Crystal  Symmetry  Functional  Remark  Result
orthorhombic ZnSc2Sb  Amm2, orthorhombic  PET-OMAD-S (machine-learned potential)  without LO-TO splitting  maximum zone-center phonon frequency (no LO-TO splitting) 235 cm^-1
orthorhombic Pt2Ta  Cmcm, orthorhombic  DFT-r2SCAN  -  DOS near EF (about ±0.4 eV) 0.366 states/eV per atom